r2SCAN gives antimony replacing arsenic in CuCo2As2O8 (space group P-1) (substitution level 1/8) a lattice parameter along the a axis of 5.105 Å, a unit-cell parameter b of 5.307 Å, a cell parameter along the c axis of 6.678 Å, a mean dopant-site bond length (CN = 4) of 1.885 Å and a relative change in volume per atom of 1.153 %.
TASK gives Te substituting for As in In2AlPAs2 (space group I-4m2) (10% Te) a calculated largest eigenvalue gap in the neighborhood of the Fermi level of 1.683 eV and a calculated gap between the highest occupied and lowest unoccupied levels of 0.000 eV.
r²SCAN+rVV10 gives a (10-10) slab of CoMoAs2 (space group P6_3/mmc) (d_slab = 8.9 Å) a workfunction of 4.9 eV.
r²SCAN+rVV10 gives Zn substituting for Bi in MgBi2O6 (space group P42/mnm) (1 in 8) a net spin magnetization integrated over the cell of 2.996 μB and a largest local spin magnetic moment μ_spin of 0.459 μB.